{"compound": "lanthanum silver oxysulfide", "space_group": "P4/nmm, no. 129", "method": "PET-MAD-S 1.6 (machine-learned potential)", "remark": "without LO-TO splitting", "highest-frequency Γ mode without LO–TO splitting [cm-1]": 451}
{"compound": "Zr5Al2C3", "space_group": "R-3m", "system": "+1.6% biaxial strain in the (11-20) plane", "method": "r2SCAN+D3(BJ)", "DOS within ~0.2 eV of E_F [states/eV per atom]": 0.271}